First-principles data

the reaction Al(N(CH3)2)(acac)* → Al(acac)* + N(CH3)2* on Al/Ir-terminated IrAl(110) (acac: acetylacetonate) was studied in harmonic transition-state theory on RPBE//rev-vdW-DF2, where its log₁₀ of the forward rate constant k$_{f}$ (s⁻¹) at 200 °C equals -0.6, its log₁₀ of the forward rate constant k$_{f}$ (s⁻¹) at 300 °C equals 1.7, its log₁₀ of the forward rate constant k$_{f}$ (s⁻¹) at 400 °C equals 3.3 and its log10 of the site-normalized backward rate constant in s⁻¹ at unit coverages, 300 °C equals 4.7.
Within harmonic transition-state theory on r²SCAN+rVV10//rev-vdW-DF2, the reaction CH2OH* → HCHO* + H* on Cu(111) (remark: the same calculation in rev-vdW-DF2 missed its lab check on barriers) is found to have a log₁₀ of the forward rate constant k$_{f}$ (s⁻¹) at 200 °C of 3.5, a log₁₀ of the forward rate constant k$_{f}$ (s⁻¹) at 300 °C of 5.3, a log₁₀ of the forward rate constant k$_{f}$ (s⁻¹) at 400 °C of 6.5 and a log10 of the site-normalized backward rate constant in s⁻¹ at unit coverages, 300 °C of 3.5.
Within harmonic transition-state theory on RPBE//rev-vdW-DF2, the reaction Ru(C2H5)F4* → RuF4* + C2H5* on Al-terminated RuAl(100) (remark: only an estimate, as no saddle converged) is found to have a log₁₀ of the forward rate constant k$_{f}$ (s⁻¹) at 200 °C of -4.1, a log₁₀ of the forward rate constant k$_{f}$ (s⁻¹) at 300 °C of -1.0, a log₁₀ of the forward rate constant k$_{f}$ (s⁻¹) at 400 °C of 1.3 and a log10 of the site-normalized backward rate constant in s⁻¹ at unit coverages, 300 °C of -2.9.
Within harmonic transition-state theory on optB88-vdW//rev-vdW-DF2, the reaction CO2* → CO* + O* on Mo/N-terminated β-Mo2N(001) (remark: the same calculation in rev-vdW-DF2 missed its lab check on barriers; the barrier may be too low, as DFT didn't follow the whole path) is found to have a log₁₀ of the forward rate constant k$_{f}$ (s⁻¹) at 200 °C of 7.5, a log₁₀ of the forward rate constant k$_{f}$ (s⁻¹) at 300 °C of 8.5, a log₁₀ of the forward rate constant k$_{f}$ (s⁻¹) at 400 °C of 9.2, a log10 of the site-normalized backward rate constant in s⁻¹ at unit coverages, 300 °C of 5.4 and a log₁₀ of the surface reaction probability per collision from the gas phase at 300 °C of 0.0.
the elementary step Ti(NH$_{2}$)F$_{3}$* + H* → Ti(NH$_{2}$)F$_{2}$* + HF* on N/Ti-terminated TiN(100) was studied in harmonic transition-state theory on r²SCAN+rVV10//rev-vdW-DF2 (remark: the same calculation in rev-vdW-DF2 missed its lab check on barriers; freeing the products takes more than this barrier; a reactant or product has no intact minimum), where its log10 of the forward reaction rate per site in s⁻¹ at unit coverages and 200 °C equals -14.8, its log10 of the forward reaction rate per site in s⁻¹ at unit coverages and 300 °C equals -9.8 and its log10 of the forward reaction rate per site in s⁻¹ at unit coverages and 400 °C equals -6.3.
Within harmonic transition-state theory on r²SCAN+rVV10//rev-vdW-DF2, the reaction SiCH2CHCH2* → CH2CHCH2* + Si* on Ni-terminated δ-Ni2Si(100) (axes b < a < c) (remark: the same calculation in rev-vdW-DF2 missed its lab check on barriers) is found to have a log₁₀ of the forward rate constant k$_{f}$ (s⁻¹) at 200 °C of 1.7, a log₁₀ of the forward rate constant k$_{f}$ (s⁻¹) at 300 °C of 3.7 and a log₁₀ of the forward rate constant k$_{f}$ (s⁻¹) at 400 °C of 5.2.
the reaction MoHO2Br* + H* → MoO2Br* + H2* on Mo(110) was studied in harmonic transition-state theory on r²SCAN+rVV10//rev-vdW-DF2 (remark: the same calculation in rev-vdW-DF2 missed its lab check on barriers), where its log10 of the forward reaction rate per site in s⁻¹ at unit coverages and 200 °C equals 0.5, its log10 of the forward reaction rate per site in s⁻¹ at unit coverages and 300 °C equals 2.8, its log10 of the forward reaction rate per site in s⁻¹ at unit coverages and 400 °C equals 4.5 and its log10 of the site-normalized backward rate constant in s⁻¹ at unit coverages, 300 °C equals 10.2.
Within harmonic transition-state theory on RPBE//rev-vdW-DF2, the reaction Al(acac)(CH3)* → Al(CH3)* + acac* on Ni(111) (acac: acetylacetonate) is found to have a log₁₀ of the forward rate constant k$_{f}$ (s⁻¹) at 200 °C of 1.5, a log₁₀ of the forward rate constant k$_{f}$ (s⁻¹) at 300 °C of 3.5, a log₁₀ of the forward rate constant k$_{f}$ (s⁻¹) at 400 °C of 5.0 and a log10 of the site-normalized backward rate constant in s⁻¹ at unit coverages, 300 °C of 10.0.